Calculated properties

Within DD-RSH-CAM, a hafnium-for-aluminum substitution in Al7BN8 (Cm, no. 8) (an ordered alloy, on the 4b site with 4 N neighbours at a mean 1.90 Å) is found to have a nearest-neighbor Hf-N distance (charge state -3) of 2.05 Å and a Δr(Hf) from the lattice site, q = -3 of 0.16 Å.

Hf on Ga's site in GaAl7N8 (Cm) (an ordered alloy) was studied in DD-RSH-CAM, where its nearest-neighbor Hf-N distance (charge state +1) equals 2.01 Å, its Δr(Hf) from the lattice site, q = +1 equals 0.06 Å, its nearest-neighbor Hf-N distance (charge state 0) equals 2.03 Å, its Δr(Hf) from the lattice site, q = 0 equals 0.13 Å, its nearest-neighbor Hf-N distance (charge state -1) equals 2.05 Å and its Δr(Hf) from the lattice site, q = -1 equals 0.28 Å.